DFT results

Compound & System & Functional & Remark & net Bader charge of the neon atom [e] & Maximum atomic displacement of the glass [Å] & Strain energy stored in the glass [eV] \\
\hline
amorphous ZrO2 & one Ne atom, at one cell's lowest site, centred 2.38 Å from the nearest atom of the undisturbed glass, closest contact Ne to Zr 2.52 Å, at rest & r2SCAN+rVV10 & a learned potential made the glass & -0.05 & 0.18 & 0.06 \\
amorphous Al2O3 & one Ne atom, at one cell's lowest site, centred 2.51 Å from the nearest atom of the undisturbed glass, closest contact Ne to O 2.57 Å, at rest & r2SCAN+rVV10 & a learned potential made the glass & -0.05 & 0.08 & 0.04 \\
phosphosilicate glass with one P to eight Si (modelled as Si32P4O74) & one Ne atom, at one cell's bottleneck, in a ring of 9 Si, 1 P and 10 O atoms, centred 2.15 Å from the nearest atom of the undisturbed glass, closest contact Ne to O 2.46 Å, at the transition state & r2SCAN+rVV10 & the glass is a bond-switching model & -0.03 & 0.35 & 0.14 \\